Calculated properties

thermal ALD of NiSi on Ni/Si-terminated NiSi(111) from Ni(EtCp)2, then SiH3Cl, doses: 10 Pa for 2 s then 100 Pa for 10 s, with 5 s purges
functional: a mean-field microkinetic model on optB88-vdW//rev-vdW-DF2 (worse than guessing on published processes)
remark: this model missed its lab check; growth from the precursor alone may be false; the model has no sink for the precursor's carbon, so any that stays limits growth; no growth of NiSi; that may be false, as this functional puts deposition too far uphill
net growth per cycle of nickel at a deposition temperature of 100 °C: 0.012 atoms/nm²
net growth per cycle of silicon at a deposition temperature of 100 °C: 0.0059 atoms/nm²